Simulation summary

When F in Fmmm, no. 69 (at a pressure of 6 GPa) is calculated with rev-vdW-DF2, the mean atomic volume is 10.9 A^3/atom.
When P in R-3m (+2.4% uniaxial strain along [0001], other dimensions held) is calculated with rVV10, the energy relative to the unstrained structure is 0.952 meV atom⁻¹ and the uniaxial stress σ (positive in tension) is 0.516 GPa.
We ran PBEsol+DMFT on Tl2VCl5Br in I4mm, no. 107 and found that its maximum long-time d-shell magnetic moment in the paramagnetic phase is 1.079 Bohr magnetons and its largest unscreened (instantaneous) d-shell local moment is 1.694 Bohr magnetons.
When MnN2Se2 in C2/m, no. 12 (120° spiral magnetic order) is calculated with DFT (LDA) (remark: doubtful), the ΔE vs. the calculation with initially parallel spins is 5.809 meV per Mn atom.